DFT results

Crystal, Case, Functional, Remark, Gallium-71 quadrupolar coupling C_Q [MHz], Electric field gradient asymmetry parameter
reduced-density amorphous InGaZnO₄ (ρ = 4.75 g cm⁻³), "Ga atom (neighbours O at 1.78, 1.88, 1.89 and 1.92 Å; nearest metal Ga at 2.97 Å; 2.87 Å from the defect) at interstitial H (charge +1; as a hydroxyl; nearest metals Ga at 2.3 Å, Ga at 2.6 Å, In at 2.7 Å, Ga at 2.9 Å and Ga at 3.1 Å)", LAK on r2SCAN geometries, such values missed their lab check; a learned potential made the glass; includes a lasting rearrangement of the glass, -21.0, 0.21